Simulation summary

DFT-r2SCAN run on Cs2SrSnI6 (space group Pmn21) finished: volumetric mass density = 4.37 g/cc, decomposition energy ΔE_d (compound minus competing phases) = -1 meV/atom, crystal binding energy relative to isolated atoms = 2.89 eV atom⁻¹
DFT-r2SCAN run on YFe2B2 (space group #139) finished: V/N = 11.9 Å³/atom